First-principles data

Compound, Space group, Theory, Result
Ru3Rh4P4, P-6m2, r2SCAN meta-GGA, cell volume per atom 13.4 Å³/atom
Li2PdTl, F-43m, r2SCAN meta-GGA, formation energy per atom -0.39 eV atom⁻¹